Computed values

compound	symmetry	system	theory	remark	result	experiment
potassium ruthenium oxide KRuO₃	Pm3̄m	-	SG4	-	V/N 11.5 A^3/atom	-
MgHg2F6	P-31m	-	PBEsol	-	V/N 14.0 A^3/atom	-
iron gallium silicide Fe₃Ga₂Si₄	Cmcm	-	PET-OMat-S (machine-learned potential)	-	V/N 12.6 A^3/atom	-
cadmium mercury zinc selenide CdHg₂Zn₂Se₅	R3m	-	rev-vdW-DF2	-	calculated E_g 0.00 eV	-
C2H7NS	Cc	at 3 GPa	HSE06+BSE	-	binding energy E_b of the lowest-energy direct exciton 0.985 eV; optical gap (lowest bright exciton) 4.463 eV; 589 nm refractive index with excitonic contributions included 1.918	-
intermetallic Nb₂Mo₅	I4/mmm	-	r2SCAN	-	c33 433.6 GPa; c44 85.79 GPa; ν_H 0.312; longitudinal sound speed in the polycrystalline material 6.288 km/s; transverse wave speed c_T in a polycrystalline solid 3.289 km/s; Debye temperature (elastic) 432.6 K	-
TlPtPO₆	P312	in the unit cell of TlPtAsO₆	TM	-	mean density of states in a window of roughly ±0.2 eV centred on E_F 0.160 states/eV per atom	-
intermetallic Co₂AuCuSn₄	P3̄m1	-	SG4	-	mean density of states in a window of roughly ±0.2 eV centred on E_F 0.602 states/eV per atom	-
Al₂B₅N₄As₃	Imm2	-	r2SCAN+rVV10	-	V/N 11.9 A^3/atom	-
intermetallic Li₅Ir₆Al	Immm	-	HSE06	-	enthalpy of formation -0.03 eV per atom	-
barium magnesium lead silicide Ba₂Mg₆PbSi₂	Cm	-	SevenNet-l3i5 (machine-learned potential)	without LO-TO splitting	maximum zone-center phonon frequency (no LO-TO splitting) 252 cm-1	-
Hf3PAs	Cmcm	-	r2SCAN	-	mean density of states in a window of roughly ±0.2 eV centred on E_F 0.382 states/eV per atom; G_VRH 53.45 GPa; aggregate Young's modulus Y (VRH) 142.2 GPa; ν_H 0.330; longitudinal sound speed in the polycrystalline material 4.382 km/s; transverse wave speed c_T in a polycrystalline solid 2.207 km/s	-
Ga₂BN₃	Imm2	pressure: 10 GPa	r2SCAN	-	electron effective mass 0.31 m_0	-
Eu3Rh8B6	Fmmm	-	PBE+U	-	net magnetization 1.22 μB per atom	-
Nb2Ru5	R-3m	-	PBEsol	-	c33 478.6 GPa; c44 26.51 GPa; ν_H 0.392; longitudinal sound speed in the polycrystalline material 5.645 km/s; transverse wave speed c_T in a polycrystalline solid 2.381 km/s; Debye temperature (elastic) 328.3 K	-
hafnium zirconium oxide Hf₃ZrO₈	P4̄m2	-	SevenNet-l3i5 (machine-learned potential)	-	enthalpy of formation -3.45 eV per atom	-
intermetallic PtNiCu₃Al₅	P4mm	-	PBEsol	-	bulk elastic modulus 151 GPa	-
C₄H₆Cl₁₀Ge₄	P1̄	[010] axis strained uniaxially by -1%	r2SCAN+D3(BJ)-ATM	-	strain-induced change in total energy 0.031 meV atom⁻¹; uniaxial stress (+ tensile, − compressive) -0.072 GPa	-
body-centered cubic Ar	-	-	LDA	doubtful	directionally averaged hole effective mass (harmonic mean) 1.887 m_0	-
cesium iridium sulfide CsIrS₂	P6₃/mmc	-	PET-OMat-S (machine-learned potential)	-	G_VRH 33.98 GPa; aggregate Young's modulus Y (VRH) 86.19 GPa; c11 135.8 GPa; c12 45.95 GPa; c13 36.44 GPa; c33 74.88 GPa	-
Mg₂Zn₅S₅Se₂	Cm	-	PET-OMat-S (machine-learned potential)	-	bulk elastic modulus 60 GPa	-
intermetallic MgPd₅Sn	P4/mmm	-	r2SCAN	-	V/N 16.9 A^3/atom	-
molybdenum cobalt nickel silicide MoCo₂NiSi₅	Cm	-	LDA	-	mean density of states in a window of roughly ±0.2 eV centred on E_F 0.144 states/eV per atom	-
P	R3̄m	-	HSE06+D3	-	calculated E_g 3.70 eV	P (bulk phosphorene (black phosphorus)): band gap 0.3 eV (298 K, bulk)
vanadium tantalum manganese germanide VTaMnGe	F4̄3m	in the unit cell of VCrMnGe	SCAN	doubtful: the cells may be in different spin or electronic states, so their differences needn't come from the stated change	mean density of states in a window of roughly ±0.2 eV centred on E_F 0.749 states/eV per atom; average Fermi velocity 2.471 10⁵ m/s	-
NaAlSSe	R3m	-	SevenNet-0 (machine-learned potential)	without LO-TO splitting	maximum zone-center phonon frequency (no LO-TO splitting) 377 cm-1	-
lead zirconium oxide Pb₂ZrO₆	P3̄m1	-	PBEsol	without LO-TO splitting	maximum zone-center phonon frequency (no LO-TO splitting) 509 cm-1	-
AlB5N6	P3m1	-3.6% biaxial strain in the (10-10) plane	PBE0@PBE	-	calculated minimum vertical band gap 7.078 eV	-
CGe2Si5	Pmm2	-	LDA	-	enthalpy of formation 0.23 eV per atom	-
In₂Ga₃P₄Sb	Cm	-	r2SCAN0	-	calculated minimum vertical band gap 2.314 eV	-
FeCu4Ni4	I4/mmm	-	r2SCAN	doubtful: it includes the strain energy of another functional's geometry	enthalpy of formation 0.05 eV per atom	-
intermetallic Ni₂Cu₇	Immm	-	HSE06	doubtful: it includes the strain energy of another functional's geometry	enthalpy of formation 0.08 eV per atom	-